Formula & Space group & Theory & Result \\
\hline
SrAgPuS3 & Cmcm & r2SCAN & opposite-spin valence band edge below the VBM 1.12 eV; width of the fully spin-polarized energy window above the CBM 1.04 eV \\
HfTi2Pd4Sb4 & I-42m & r2SCAN & electron effective mass 1.60 m_e \\
ThMg3Rh4 & R-3m & r2SCAN & absorption cross section per unit volume of a small sphere in water from 400 to 700 nm 13 μm²/μm³; absorption cross section per unit volume of a small sphere in water from 700 to 1350 nm 4.5 μm²/μm³ \\
Sr2USe4 & Pbam & r²SCAN+rVV10 & electron effective mass 4.50 m_e \\
Sr3AsBrCl2 & P4/mmm & r²SCAN+rVV10 & mean atomic volume 32.6 A^3/atom \\
Y2Zn & Pnma & r2SCAN & unscreened Drude plasma frequency ħω_p 1.51 eV; minimum Drude plasma frequency over polarization directions 1.35 eV; lowest bulk plasmon energy 12.62 eV; quasi-static Q_LSPR (−ε1/ε2) at 633 nm 0.25; absorptance averaged over the solar spectrum in the opaque limit 43 %; fraction of daylight transmitted by a 10-nm-thick film 29 % \\
Li2PdP2O7 & Imma & HSE06 & calculated minimum vertical gap between the valence and conduction bands 2.97 eV; calculated band gap with SOC 2.95 eV \\
YScRh4Ga2 & P4/mmm & r2SCAN & formation energy -0.93 eV atom⁻¹ \\
Y3AsO7 & Cmcm & r2SCAN & mean atoms-in-molecules (AIM) charge on Y 2.25 e; mean atoms-in-molecules (AIM) charge on As 2.85 e; mean atoms-in-molecules (AIM) charge on O -1.37 e \\
CaMnP2 & Pnma & r2SCAN & Ca-site Vzz 0.82 ×10²¹ V/m²; EFG asymmetry parameter η at the Ca site 0.31; modulus of the calcium nuclear quadrupole coupling e²Qq/h 0.804 MHz; highest Ca NQR frequency 0.171 MHz; Mn-site Vzz 2.59 ×10²¹ V/m²; EFG asymmetry parameter η at the Mn site 0.15 \\
SmCo2P2 & I4/mmm & r2SCAN & CIELAB lightness L* 75; a* (CIELAB colour) -1; CIELAB b* 5; colour coordinate C* (CIELAB) 5 \\
VP4O12 & Pbcn & r²SCAN+U & V-site Vzz 6.86 ×10²¹ V/m²; EFG asymmetry parameter η at the V site 0.06; modulus of the vanadium nuclear quadrupole coupling e²Qq/h 8.62 MHz; highest V NQR frequency 1.85 MHz \\
InSnF3 & P2_1/m & r²SCAN+rVV10 & bandgap pressure coefficient αP -458 meV/GPa; calculated bandgap volume deformation potential αV 7.38 eV; bulk modulus B 16.1 GPa \\
Sc4GaC2Bi & P-6m2 & r2SCAN & 3d-projected local density of states at the Fermi level per eV per scandium atom 0.32; 4s-projected local density of states at the Fermi level per eV per gallium atom 0.035; 4p-projected local density of states at the Fermi level per eV per gallium atom 0.30; 2p-projected local density of states at the Fermi level per eV per carbon atom 0.016; 6s-projected local density of states at the Fermi level per eV per bismuth atom 0.015; 6p-projected local density of states at the Fermi level per eV per bismuth atom 0.29 \\
Sr2AgGe3 & Fmmm & r2SCAN & mean atomic volume 25.2 A^3/atom \\
La2SiO4Te & Pbcm & r2SCAN & n-type DOS effective mass 5.1 m_e; effective density of states for electrons at T = 300 K 2.9e+20 cm^-3; spacing of the two lowest CBs 0.00 eV; mh* 0.98 m_e; hole DOS effective mass 1.9 m_e; valence-band effective DOS at 300 K 6.6e+19 cm^-3 \\
PdBi4 & P4/nbm & r²SCAN+rVV10 & calculated band gap with SOC 0.00 eV \\
LaIn3 & I4/mmm & r2SCAN & D(EF) 0.59 per eV per atom \\
LaRhBi2 & C2/c & r²SCAN+rVV10 & imaginary part of the interband dielectric function at 3 eV 15; imaginary part of the interband dielectric function at 5 eV 9.0 \\
AgReO2F4 & P-42_1m & r2SCAN & r2SCAN band gap without spin-orbit coupling 1.98 eV \\
LaCu5In7 & Imm2 & r2SCAN & absorption cross section per unit volume of a small sphere in water from 400 to 700 nm 12 μm²/μm³; absorption cross section per unit volume of a small sphere in water from 700 to 1350 nm 3.1 μm²/μm³ \\
TiFeB3 & Cmcm & r2SCAN & intraband plasma frequency 2.35 eV; root-mean-square Fermi velocity 2.62 ×10⁵ m/s; ρ0λ product 25.2 ×10⁻¹⁶ Ω m²; lowest plasma frequency ωp 1.98 eV; maximum plasma frequency 2.54 eV; figure of merit ρλ along the optimal transport axis 21.2 ×10⁻¹⁶ Ω m² \\
CaGaO2Br & C2/m & r²SCAN + spin-orbit coupling & spin-orbit-induced spin splitting in the valence band 0.00 meV; valence-band spin-splitting coefficient α 0.00 eV Å; conduction-electron spin splitting 0.00 meV; spin-splitting coefficient αCB 0.00 eV Å \\
Mg3ZrTi2N6 & C2/m & r2SCAN & shear modulus G 152 GPa; modulus of elasticity in tension 366 GPa; Poisson's ratio 0.20; volumetric mass density 4.60 g/cm3; bulk modulus B 204 GPa; universal anisotropy 0.37 \\
Li2CuSb & F-43m & r²SCAN + spin-orbit coupling & band gap Eg including spin-orbit coupling (r2SCAN) 0.59 eV \\
TaV & P6_3/mmc & r2SCAN & CIELAB lightness L* 83; a* (CIELAB colour) -1; CIELAB b* -1; colour coordinate C* (CIELAB) 1 \\
Y2Pt4ZnAl3 & P-4m2 & r2SCAN & CIELAB lightness L* 81; a* (CIELAB colour) -2; CIELAB b* 18; colour coordinate C* (CIELAB) 18 \\
Sc2ZrAs2 & P4/mbm & r2SCAN & intraband plasma frequency 2.41 eV; root-mean-square Fermi velocity 2.90 ×10⁵ m/s; ρ0λ product 26.5 ×10⁻¹⁶ Ω m²; lowest plasma frequency ωp 2.14 eV; maximum plasma frequency 2.86 eV; figure of merit ρλ along the optimal transport axis 18.8 ×10⁻¹⁶ Ω m² \\
Fr2LiAl3F12 & R-3m & r²SCAN shifted to the HSE06 gap + spin-orbit coupling & direct absorption onset at α = 1 μm⁻¹ 9.15 eV; calculated blueshift of the absorption onset from the bandgap 0.04 eV; direct absorption onset at α = 10 μm⁻¹ 9.98 eV; optical absorption coefficient for vertical transitions at a wavelength of 589 nm 0.00 per μm; η_max of an ideal 0.5 μm thick solar cell (direct transitions only) 0.0 % \\
trirutile LiFe2F6 & P4_2/mnm & r²SCAN+U & NN Li–F separation 1.95 angstrom; NN Fe–F separation 1.97 angstrom \\
C10H10F6O & P-1 & r²SCAN+rVV10 & VB1–VB2 splitting 0.11 eV \\
Cs2PtP2 & Cmcm & r²SCAN+rVV10 & P–P nearest-neighbor distance 2.18 angstrom; NN Pt–P separation 2.40 angstrom; NN Cs–Pt separation 3.50 angstrom; NN Cs–P separation 3.54 angstrom \\